compound & symmetry & case & method & result \\
\hline
ZnGeO₃ ilmenite & - & temperature: 300, carriers: electrons, doping: 19 & r²SCAN's bands with HSE06's correction to the gap (with spin-orbit coupling) & calculated electronic band gap Eg with SOC included 4.37 eV \\
Al8SbAs7 & F-43m & - & r²SCANh & calculated electronic band gap Eg with SOC included 1.67 eV; mass per unit volume 3.80 g/cc; formation energy with respect to competing phases 22 meV/atom \\